Simulation summary

When chd* → cyclo[CH2CHCHCHCHCH]* + H* over rhodium (111) precovered with 7.9 CO adsorbates per nm² (1.01 nm² cell, chd: 1,3-cyclohexadiene) is calculated with r2SCAN+rVV10//rev-vdW-DF2 (remark: not checked against measurements; the slab's lower magnetic state isn't used), the reaction energy (each species adsorbed separately) is -0.36 eV.